With r²SCAN, we obtain for the (1 0 1) surface plane of Pd6P [P4/mmm] a surface energy σ of 1.5 J/m2.
With r²SCAN, we obtain for the (10-12) surface plane of Ti2HgN [P63/mmc] a surface energy σ of 1.9 J/m2.